Calculated properties

When the crystalline NbRu/a-ZrO2 interface, interfacial oxygen 2 nm⁻² is calculated with r²SCAN (remark: a learned potential made the glass; this method failed its lab check), the effective workfunction Φ_eff is 4.036 eV. When the crystalline PdRu/a-Al2O3 interface, interfacial oxygen 4.5 nm⁻² is calculated with r²SCAN (remark: a learned potential made the glass; this method failed its lab check), the effective workfunction Φ_eff is 5.885 eV. When the NiTa/a-Al2O3 interface is calculated with r²SCAN (remark: a learned potential made the glass; this method failed a lab check: effective work function on HfO₂), the effective workfunction Φ_eff is 3.975 eV. When the crystalline Zr3Ti/a-HfO2 interface, interfacial oxygen 4.5 nm⁻² is calculated with r²SCAN (remark: a learned potential made the glass; this method failed its lab check), the effective workfunction Φ_eff is 3.450 eV. We ran r²SCAN on the largely disordered AlHf/a-HfO2 interface, interfacial oxygen 4.5 nm⁻² (remark: a learned potential made the glass; this method failed its lab check) and found that its effective workfunction Φ_eff is 3.596 eV. We ran r²SCAN on the crystalline Mo3HfC4/a-ZrO2 interface, interfacial oxygen 7 nm⁻² (remark: a learned potential made the glass; this method failed its lab check) and found that its effective workfunction Φ_eff is 4.135 eV. We ran r²SCAN on crystalline Ag3Ru on amorphous Al2O3 with 2 O/nm² between them (remark: a learned potential made the glass; this method failed its lab check) and found that its effective workfunction Φ_eff is 5.439 eV. We ran r²SCAN on the W3Re/a-HfSiO4 interface (remark: a learned potential made the glass; this method failed a lab check: effective work function on HfO₂) and found that its effective workfunction Φ_eff is 4.339 eV. We ran r²SCAN on the crystalline W3Mo/a-ZrO2 interface, interfacial oxygen 2 nm⁻² (remark: a learned potential made the glass; this method failed its lab check) and found that its effective workfunction Φ_eff is 3.940 eV. We ran r²SCAN on TlZr on amorphous HfO2 (remark: a learned potential made the glass; this method failed a lab check: effective work function on HfO₂) and found that its effective workfunction Φ_eff is 3.728 eV. We ran r²SCAN on Hf3W on amorphous Al2O3 (remark: a learned potential made the glass; this method failed a lab check: effective work function on HfO₂) and found that its effective workfunction Φ_eff is 3.544 eV. We ran r²SCAN on the CoSn/a-ZrO2 interface (remark: a learned potential made the glass; this method failed a lab check: effective work function on HfO₂) and found that its effective workfunction Φ_eff is 4.301 eV.